Compound, Symmetry, System, Functional, Total magnetic moment per atom [μB per atom]
Fe2Pt3Pd3, Cmmm, at 20 GPa, PW91, 1.02